Calculated properties

Within HSE (25% exact exchange in Si, 33% in Ge) defect energies in mass action, germanium containing 10^19.8 gallium atoms per cm³ and grown at 900 °C (remark: an upper limit) is found to have a log10 of the compensating charge density in cm⁻³ of 12.
MoS2–WS2 alloy (20% WS2) doped with Nb to 10^20.26 cm⁻³ and grown at 1100 °C at anion share 0.9 was studied in HSE06 defect energies in mass action (remark: an upper limit), where its log10 of the compensating charge density in cm⁻³ equals 12.